First-principles data

[DFT (r2SCAN)] orthorhombic NiGe (space group Pnma): longest distance from Ge to its first shell of neighbours = 2.487 Å